Computed values

Compound  Space group  Method  Remark  Result
Sc4CoRu2In  R-3m  r2SCAN  -  net magnetic moment μ 0.00 μ_B/atom
AgGa4Sn  C2/m  r2SCAN  -  ε1 at 633 nm -31; dielectric loss factor ε″ at 633 nm wavelength 30
Sc8AuGa2  C2/m  r2SCAN  -  average Sc Bader charge 1.07 e; average Au Bader charge -3.03 e; average Ga Bader charge -2.77 e
BaSr3Ca8  Cm  r2SCAN  metallic, and in good metals electrons carry most of the heat  ratio of bulk modulus to shear modulus 2.06; longitudinal speed of sound 3.42 km s⁻¹; transverse elastic wave velocity vt 1.86 km s⁻¹; average sound speed v_avg 2.07 km s⁻¹; Debye temp. 170 K; minimum lattice contribution to the thermal conductivity 0.30 W/m-K
TmVO3  Pnma  r²SCAN+U shifted to the HSE06 gap  -  long-wavelength refractive index 2.12; high-frequency dielectric constant 4.48; index of refraction n for 589 nm light 2.17; Δn (long-wavelength limit) 0.069; birefringence at 589 nm 0.082; V-number 22
Ba2V2F11  P32  r²SCAN+U  -  energy separation to the next valence band of the same spin 0.00 eV; absolute VBM↑–VBM↓ separation 2.21 eV
ThMn2Si2  I4/mmm  r2SCAN  -  net magnetic moment μ 0.00 μ_B/atom
TbRh3B2  P6/mmm  r2SCAN  -  450 nm reflectance 48 %; 550 nm reflectance 53 %; 633 nm reflectance 58 %; 650 nm reflectance 60 %
C8H2Cl2O4Zn  P2_1/c  r²SCAN + spin-orbit coupling  -  r2SCAN Eg w/ SOC 3.22 eV
Sr2PdZn3Ge4  P-4m2  r2SCAN  -  bulk modulus 70 GPa
Zr4FePd  P4/mcc  r2SCAN  -  D(EF) 1.10 per eV per atom
CrFeRh2  I4/mmm  r2SCAN  metallic, and in good metals electrons carry most of the heat  ratio of bulk modulus to shear modulus 1.82; longitudinal speed of sound 6.02 km s⁻¹; transverse elastic wave velocity vt 3.39 km s⁻¹; average sound speed v_avg 3.77 km s⁻¹; Debye temp. 475 K; minimum lattice contribution to the thermal conductivity 1.3 W/m-K
MnSb2O4  P42/mbc  r2SCAN  -  mean combined spin moment of each Mn atom and the polarization it induces 4.96 μ_B
CsHSi2O5  Pnma  r2SCAN  -  oxygen 2p occupation number per atom 5.2; VBM-referenced center of mass of the occupied O 2p partial DOS -2.58 eV
BaPrMn2O6  P4/mmm  r²SCAN+U  -  small-sphere absorption in water over the 400–700 nm range 14 μm²/μm³; small-sphere absorption in water over the 700–1350 nm range 23 μm²/μm³
HfNbMn2  P4/mmm  r2SCAN  -  small-sphere absorption in water over the 400–700 nm range 11 μm²/μm³; small-sphere absorption in water over the 700–1350 nm range 3.5 μm²/μm³